rhombohedral manganese indium chromium selenide Mn$_2$InCr$_3$Se$_8$ (R$\bar{3}$m) | derived from Berry phases for the Born charges (r2SCAN) | average Born effective charge of In 3.41 e